Computed values

Zr3TaC4 (space group #166), neutral point defect v_{Zr} (site 1 of 2), 32 atoms/cell by DFT (r2SCAN) → mean outward shift of the defect site's first shell of neighbours 0.088 Å, largest shift of a host atom 0.095 Å
GeSi2N4 (space group #6), neutral point defect v_{N} (site 8 of 8), 28 atoms/cell by DFT (PBEsol) → mean outward shift of the defect site's first shell of neighbours -0.020 Å, largest shift of a host atom 0.053 Å
CaMg2 (space group #194), neutral point defect Ca_{Mg} (12-fold site), 36 atoms/cell by DFT (r2SCAN) → mean outward shift of the defect site's first shell of neighbours 0.093 Å, largest shift of a host atom 0.126 Å
GaAlN2 (space group P3m1), neutral Al vacancy, 36-atom cell by DFT (PBE) → mean outward shift of the defect site's first shell of neighbours 0.244 Å, largest shift of a host atom 0.259 Å
Pt5InP (space group #123), neutral point defect v_{P}, 28 atoms/cell by DFT (PBE) → mean outward shift of the defect site's first shell of neighbours -0.036 Å, largest shift of a host atom 0.058 Å
InGa6AlN8 (space group #111), neutral point defect v_{Ga} (site 2 of 3), 32 atoms/cell by DFT (PBE) → mean outward shift of the defect site's first shell of neighbours 0.275 Å, largest shift of a host atom 0.323 Å
WRu (space group #187), neutral point defect v_{Ru}, 36 atoms/cell by DFT (PBEsol) → mean outward shift of the defect site's first shell of neighbours -0.006 Å, largest shift of a host atom 0.052 Å
CoV2O6 (space group #12), neutral point defect Va_{V}, 27 atoms/cell by DFT (PBEsol) → mean outward shift of the defect site's first shell of neighbours 0.241 Å, largest shift of a host atom 0.640 Å
InGa2N3 (space group #156), neutral point defect v_{N} (site 2 of 6), 36 atoms/cell by DFT (PBEsol) → mean outward shift of the defect site's first shell of neighbours 0.000 Å, largest shift of a host atom 0.128 Å
In3GaO6 (space group #146), neutral point defect v_{In} (site 1 of 3), 40 atoms/cell by DFT (PBE) → mean outward shift of the defect site's first shell of neighbours 0.163 Å, largest shift of a host atom 0.215 Å
Pb2ZrTiO6 (space group #6), neutral point defect v_{Pb}, 30 atoms/cell by DFT (PBEsol) → mean outward shift of the defect site's first shell of neighbours 0.209 Å, largest shift of a host atom 0.784 Å
zinc-blende ZnS (space group F-43m), neutral Zn vacancy, 32-atom cell by DFT (PBEsol) → mean outward shift of the defect site's first shell of neighbours -0.081 Å, largest shift of a host atom 0.081 Å
AgInI4 (space group #10), neutral point defect v_{I} (next to 1 Ag and 2 In), 24 atoms/cell by PBE+D3(BJ) → mean outward shift of the defect site's first shell of neighbours 0.271 Å, largest shift of a host atom 0.309 Å
MgCd3S4 (space group #38), neutral point defect v_{S} (next to 4 Cd), 32 atoms/cell by DFT (PBE) → mean outward shift of the defect site's first shell of neighbours -0.386 Å, largest shift of a host atom 0.497 Å
In4S5Se (space group #5), neutral point defect S_{Se}, 40 atoms/cell by DFT (r2SCAN) → mean outward shift of the defect site's first shell of neighbours -0.067 Å, largest shift of a host atom 0.102 Å
trigonal Te (space group #152), neutral point defect v_{Te}, 27 atoms/cell by DFT (PBE) → mean outward shift of the defect site's first shell of neighbours -0.331 Å, largest shift of a host atom 0.389 Å